{"formula": "NbCrCa2O6(010) slab", "sg": "P21/c, monoclinic", "case": "outermost layer 2 O, subsurface Ca, from the bulk band edges", "xc": "r²SCAN+U", "ionization energy [eV]": 5.82}
{"formula": "potassium hexafluoroarsenate(11-20) slab", "sg": "R-3m, rhombohedral", "case": "outermost layer 2 F, subsurface KAsF2, from the bulk band edges", "xc": "r2SCAN meta-GGA", "ionization energy [eV]": 10.03}
{"formula": "AuLiS(010) slab", "sg": "Fddd, orthorhombic", "case": "outermost layer S, subsurface a half-occupied layer of Li and 2 Au, from the bulk band edges", "xc": "r2SCAN meta-GGA", "ionization energy [eV]": 5.60}
{"formula": "WZr3N6(130) slab", "sg": "Cmc21, orthorhombic", "case": "outermost layer N, subsurface Zr and N, from the bulk band edges", "xc": "HSE06 hybrid DFT", "ionization energy [eV]": 5.56}
{"formula": "AlCr5Se8", "sg": "F-43m", "case": "(100) surface, ending in half a plane of Cr over 2 Se, from the bulk band edges", "xc": "HSE06 hybrid DFT", "ionization energy [eV]": 5.18}
{"formula": "NaZnSO4F(130) slab", "sg": "C2/c, monoclinic", "case": "outermost layer 2 O, subsurface OF, from the bulk band edges", "xc": "HSE06 hybrid DFT", "ionization energy [eV]": 8.62}
{"formula": "MgSeO3·2H2O", "sg": "P21/c", "case": "(001) surface, ending in O over OH, from the bulk band edges", "xc": "r2SCAN meta-GGA", "ionization energy [eV]": 7.45}
{"formula": "hafnium oxide(100) slab", "sg": "P42/nmc, tetragonal", "case": "outermost layer HfO2, subsurface HfO2, from the bulk band edges", "xc": "r2SCAN meta-GGA", "ionization energy [eV]": 6.02}
{"formula": "half-Heusler PtErSb(110) slab", "case": "outermost layer PtErSb, subsurface PtErSb, from the bulk band edges", "xc": "HSE06 hybrid DFT", "remark": "4f levels left out", "ionization energy [eV]": 3.81}
{"formula": "Tb3Si2S8I(001) slab", "sg": "C2/c, monoclinic", "case": "outermost layer Si, subsurface S, from the bulk band edges", "xc": "r2SCAN meta-GGA", "remark": "4f levels left out", "ionization energy [eV]": 6.79}
{"formula": "Ba5Sb3F(112) slab", "sg": "I4/mcm, tetragonal", "case": "outermost layer a half-occupied layer of Ba2F2, subsurface Ba, from the bulk band edges", "xc": "HSE06 hybrid DFT", "ionization energy [eV]": 2.39}
{"formula": "ZnRb2H4(100) slab", "sg": "Pnma, orthorhombic", "case": "outermost layer Rb, subsurface H, from the bulk band edges", "xc": "HSE06 hybrid DFT", "ionization energy [eV]": 4.41}
{"formula": "Rb2Cu(H2P2O7)2·2H2O", "sg": "P-1", "case": "(100) surface, ending in H (out of HO) over O (out of HO) and Rb, from the bulk band edges", "xc": "HSE06 hybrid DFT", "ionization energy [eV]": 7.23}
{"formula": "chromium nitride(101) slab", "sg": "Immm, orthorhombic", "case": "outermost layer N, subsurface Cr, from the bulk band edges", "xc": "HSE06 hybrid DFT", "ionization energy [eV]": 6.56}
{"formula": "BeCdS2(001) slab", "sg": "I-42d, tetragonal", "case": "outermost layer Cd (out of CdBe), subsurface 2 S, from the bulk band edges", "xc": "HSE06 hybrid DFT", "ionization energy [eV]": 5.96}
{"formula": "GaAgGeO4(100) slab", "sg": "I-4, tetragonal", "case": "outermost layer O, subsurface O and AgGaGe, from the bulk band edges", "xc": "r2SCAN meta-GGA", "ionization energy [eV]": 7.67}